At the PBEsol level, the band of the wag of H bonded to two Ga (one mode per cell) at the reacting site after the step H2O(g) → OH* + H* (at an adatom and the nearest rest atom (bare Ga and bare Ga)) on clean GaN(0001)-2×2 with Ga adatoms (1.0 nm² cell) (remark: the product may have lower forms) shows a harmonic wavenumber of 560 cm-1.
According to rev-vdW-DF2, the band of the wag of BH2 bonded to two Si (mixed with the antisymmetric Si-B stretch of BH2 bonded to two Si; bend of SiH bonded to B and two Si; one mode per cell) at the reacting site after the step BH3(g) + H* → BH2* + H2(g) (at a surface Si atom) on H-terminated Si(001)-(2×1) (2.4 nm² surface cell) (remark: the product may have lower forms) has a harmonic wavenumber of 750 cm-1.